Mg2Zn3Te5 in I-4m2, (100) surface, 8.8 Å film / HSE12 / calculated min. direct gap 3.131 eV